Simulation summary

compound	case	method	remark	result
electron-impact ion-pair formation from gas-phase RuHF giving RuH⁺ and F⁻	-	r²SCAN-D4//ωB97X-D3(BJ)	not checked against measurements; a ground state's spin is unsure	minimum energy thermochemically required for the reaction at 0 K 9.58 eV
ferroelectric orthorhombic HfO₂	rhenium atom occupying a hafnium lattice site	r²SCAN with HSE06 band edges	-	0–0 transition energy for electron capture starting from charge state +1 3.08 eV; relaxation energy E_rel (electron capture, initial charge +1) 1.45 eV; avg. phonon energy (e⁻ capture at q = +1) 58 meV; lower bound on the HR factor for electron capture at charge +1 25.2; classical barrier height Eb for radiationless electron capture at defect charge +1 0.46 eV; emission bandwidth at room temperature for electron capture by a center of charge +1 0.76 eV
a 6-atom Fe cluster on monolayer MoS2	unreacted with the surface	HSE06+D3(BJ)//r²SCAN+rVV10	the same calculation in r2SCAN+rVV10 missed its lab check; the program warned about an electronic state; its magnetic state differs between methods; the flat form isn't level	energy of the heaped or upright form less the flat-lying form 0.35 eV
bare CoSi2(111), ending in a Si-Co-Si trilayer	C atom (bonded to N and 3 C; C-N 1.49 Å, C-C 1.53 Å) of intact adsorbed SiH2(NHtBu)2, coverage 0.91 per nm²	r²SCAN ΔSCF on r²SCAN+rVV10 geometries	not checked against measurements; at best metastable, as a reacted form is lower; the hole is probably overscreened in this small cell	core-level C 1s binding-energy shift (relative to C bonded to N and 3 C in gaseous SiH2(NHtBu)2, after adding the adsorbate-free surface's work function) 0.12 eV; final-state (screening) part of the C 1s shift (relative to C bonded to N and 3 C in gaseous SiH2(NHtBu)2, after adding the adsorbate-free surface's work function) -1.32 eV
clean Cu(111) surface	RuO4 adsorbed on a full inhibitor layer of trichloro(propyl)silane (bound by Si(nPr)Cl3 → SiC3H7Cl2* + Cl*; 2.0 per nm²), lateral cell area: 1.48 nm²	r²SCAN+rVV10	not checked against measurements; it binds more strongly between the inhibitors	molecular adsorption energy, E(surface + molecule) − E(surface) − E(molecule) -0.69 eV
conversion of HF and GeH₂(OH)(GeH₃) to H₂O and GeH₂F(GeH₃) in an aqueous medium	1 mol dm⁻³ in pure water, undissociated forms, no explicit solvent	DLPNO-CCSD(T)/CBS//B3LYP-D4 plus ωB97M-V/SMD solvation	checked against only a few measurements; the continuum hydrates HF too weakly	free energy of reaction ΔGr (T = 25 °C) -29.6 kJ mol⁻¹
the gas-phase dissociation BMe2(O2CH) → BMe(O2CH) + CH3	-	r²SCAN-D4//ωB97X-D3(BJ)	not checked against measurements	BDE at 0 K 3.16 eV
the reaction SiHF* → SiF* + H* on Si-terminated Mo3Si(110)	-	harmonic transition-state theory on r²SCAN+rVV10//rev-vdW-DF2	the same calculation in rev-vdW-DF2 missed its lab check on barriers	log10 k_fwd (s⁻¹) at 200 °C 10.3; log10 k_fwd (s⁻¹) at 300 °C 10.8; log10 k_fwd (s⁻¹) at 400 °C 11.2
P6_3mc GaN with a substitutional Si_Ga concentration of 9.2×10²⁰ cm⁻³ (2.08% of Ga sites)	non-SOC calculation, ordered array of neutral impurities, host at its undoped r2SCAN lattice constants	HSE06 on r²SCAN geometries	this method missed its lab check	computed band-gap change ΔEg for jellium electron doping of the pure host to the same carrier concentration -0.102 eV; optical gap widening in a charged cell of the undoped host with as many extra electrons and a uniform positive background 1.250 eV; m*e,opt of the undoped host at matched carrier density with jellium compensation 0.399 m₀; unscreened plasma frequency of the undoped host with the same number of electrons in a jellium background 1.78 eV
AlCl3 adsorbed on GaN(10-10), with one F on each top Ga and one H on each top N	coverage 1.01 per nm², intact	RPBE-D3//r²SCAN+rVV10	not checked against measurements; counts from the monomer, though the vapour can be largely dimers; at best metastable, as a reacted form is lower in r2SCAN+rVV10	adsorption energy, negative when adsorption is favourable -1.34 eV
gaseous GaH2(NH2)	name: amidodihydridogallium	ωB97M-V//ωB97X-D3(BJ)	the ion is at best metastable	contribution of gallium 4p atomic orbitals to the molecular orbital holding the excess electron in the relaxed anion 63 %; contribution of gallium 4s atomic orbitals to the molecular orbital holding the excess electron in the relaxed anion 13 %; contribution of nitrogen 2p atomic orbitals to the molecular orbital holding the excess electron in the relaxed anion 10 %; contribution of hydrogen 1s atomic orbitals to the molecular orbital holding the excess electron in the relaxed anion 6 %; fraction of the relaxed anion's excess-electron orbital outside the occupied free-atom shells 7 %; r_rms (added-electron orbital, anion at its optimized geometry) 2.3 Å
rutile TiO₂/ZrO₂ (110) superlattice	repeated bilayers of 1 and 3 cation planes, free of stress, Pm symmetry, axes follow the ideal rutile cell, labeled so that a ≤ b	DFT-LDA	the same calculation in r2SCAN+rVV10 missed its lab check; the cell is polar, so this may be a frozen ferroelectric's response; undoped rutile TiO2 comes out much too soft	soft-mode frequency along the a axis 177 cm-1; soft-mode frequency along the b axis 177 cm-1; wavenumber of the soft transverse optical phonon polarised along c 253 cm-1; soft-mode fraction of the ionic dielectric tensor component ε_ion,aa 0.31; proportion of the ionic dielectric response along b arising from the soft phonon 0.31; proportion of the ionic dielectric response along c arising from the soft phonon 0.31
a-HfSiO₄	reaction Hf-O + HCl → Hf-Cl + H-O of one molecule with one Hf-O bond, for one 2.24 Å bond chosen as representative, with 6 O around the Hf under attack and 1 Si plus 2 Hf around the leaving O, at 104° and 127° to the bond	r²SCAN+rVV10	this method missed its lab check on reaction energies; a learned potential made the glass; other bonds change too; the search is unsure in glasses with a metal; the molecule splits at another bond first; the attacked bond doesn't fully break	energy change on reaction, starting from the free gas and the gas-free glass (negative when favoured) 0.42 eV
a-Na₂Si₂O₅	reaction Si-O + H2O → Si-OH + H-O of one molecule with one Si-O bond, at a representative 1.63 Å Si–O bond, with the attacked Si coordinated by 4 O, and the leaving O by 2 Si and 1 Na at 117° and 122° to that bond	transition-state theory on r²SCAN+rVV10	not checked against measurements; a learned potential made the glass; other bonds change too; the search is unsure in glasses with a metal; the highest of 2 saddles; rough, as the saddle's unstable mode wasn't resolved; a higher saddle may lie on the way; no tunnelling or back reaction	log10 of the number of reactions per bond per second at 400 °C when equilibrated with the gas at 1 bar -5.0; log10 of the number of reactions per bond per second at 900 °C when equilibrated with the gas at 1 bar -0.8
hydrolysis of the Ge–O bond of GeF₃-OSiH₃ (a cluster model of SiGe oxide) in aqueous solution	associative pathway in pure water, 3 extra explicit H2O	LC-ωPBE-D3(BJ)/SMD//B3LYP-D4	this method missed its lab check	Gibbs energy change ΔG for forming the prereaction complex from the separated reactants at 25 °C 24.8 kJ mol⁻¹; Gibbs free energy at 25 °C of adduct intermediate Int1 referenced to the infinitely separated reactants -32.1 kJ mol⁻¹; Gibbs free energy of TS2 (Ge–O bond formation) relative to the separated reactants at 25 °C -19.3 kJ mol⁻¹; ΔG of the second intermediate vs. separated reactants (adduct, 25 °C) -47.9 kJ mol⁻¹; Gibbs energy ΔG of transition state 3 (involving 2 hydrogen transfers) at 25 °C referenced to the reactants at infinite separation -22.6 kJ mol⁻¹; ΔG(separated reactants → adduct IM3) at 25 °C -29.7 kJ mol⁻¹
gas-phase reaction MoI4 + H2 → MoHI3 + HI	-	r²SCAN-D4//PBE0-D3(BJ)	not checked against measurements; the saddle lies below the separated products; oxidative addition wasn't searched	ΔH^‡ at 298 K for one step, referenced to isolated reactants 125.3 kJ mol⁻¹
an isolated pair of neutral Al and Zr atoms	lowest electronic state found, relative to the separate atoms	scalar-relativistic r²SCAN	not checked against measurements	interaction energy at a separation of 0.2 Å 9723.3 eV; interaction energy at a separation of 0.25 Å 5995.1 eV; interaction energy at a separation of 0.3 Å 3903.8 eV; interaction energy at a separation of 0.35 Å 2679.6 eV; interaction energy at a separation of 0.4 Å 1924.8 eV; interaction energy at a separation of 0.45 Å 1422.2 eV
(101)-oriented anatase-phase TiO₂ with HF adsorbed on its previously bare surface at an areal density of 3.4 nm⁻²	lateral cell area of 1.16 nm²	r²SCAN+rVV10	a rebuilt layer, which a real surface needn't reach; from a provisional projection	mean ICOHP in the starting surface of the oxygen–titanium back bonds that remain intact, surface O subsequently bonded to 1 added H -5.92 eV; bond-averaged ICOHP for intact back bonds from surface O with 1 added H to neighboring Ti, after modification -3.72 eV
(Al, Cl) co-doped rutile TiO₂ with 1 Al replacing Ti and 1 Cl replacing O in 8 formula units	lowest-energy config. found, stress = 0, SG Cm, ideal rutile axes, a ≤ b	DFT-LDA	not checked against measurements; undoped rutile TiO2 comes out much too soft; includes local shifts around the defects	mean Ti polar displacement ⟨ua⟩ 0.066 Å; average Ti polar off-centering along b 0.066 Å; mean polar displacement Δ_Ti along c 0.057 Å
α-cristobalite SiO2(101) with 4.9 F per nm²	etch step (*O)SiF3 + HF(g) + HF(g) → *OH + HF(g) + SiF4(g) (HF breaking the last Si-O back bond, with a second HF as the proton's relay; once the site has reacted with 2 HF), 1.63 nm² cell	transition-state theory on rev-vdW-DF2//r²SCAN+rVV10	r2SCAN+rVV10 missed its lab check on barriers; a lower adsorbed state, with the proton already passed, may exist	base-10 logarithm of the first-order rate constant in s⁻¹ for reaction of the adsorbed reactant at 25 °C -8.1; base-10 logarithm of the first-order rate constant in s⁻¹ for reaction of the adsorbed reactant at 250 °C 0.4; base-10 logarithm of the first-order rate constant in s⁻¹ for reaction of the adsorbed reactant at 600 °C 4.9
a-InGaZnO (In:Ga:Zn = 2:2:1)	O atom (bonded to 3 In and 1 Ga at 1.97 to 2.25 Å), sample 8, generated by quenching, no defect introduced	r2SCAN meta-GGA	such values missed their lab check; a learned potential made the glass	C_Q (e²qQ/h) of ¹⁷O 1.12 MHz; quadrupole asymmetry parameter η 0.72
wurtzite BeO doped with 8.33% Zn on the cation sites	stress-free, Be₄₄Zn₄O₄₈ SQS supercell, one configuration, monodomain	r²SCAN+rVV10	-	clamped-ion piezoelectric constant e33 -0.59 C/m2; piezoelectric tensor component e33, internal-displacement contribution 1.00 C/m2; clamped-ion elastic modulus C33 500 GPa
elementary step MoOCl₄* → MoOCl₃* + Cl* on B-covered Mo(110) with 23.2 preadsorbed B atoms per nm²	simulation cell of 1.12 nm² in the surface plane	RPBE//rev-vdW-DF2	it binds differently on the clean surface; the clean surface's value is doubtful	ETS(covered) − ETS(clean), both relative to the gas phase 3.57 eV
hydrogen interstitial near the interface of nitrided SiO₂ on polar 4H-SiC surfaces	1.0 Å into the 4H-SiC from interface 1, the Si face, (0001), of 4H-SiC against nitrided SiO2, bonded to 1 C + 1 Si at charge +1, bonded to 2 Si at charge -1	TASK	one site in one model; its depth differs with its charge; the same calculation in HSE06 missed its lab check	defect effective U parameter centered on charge state 0 -0.73 eV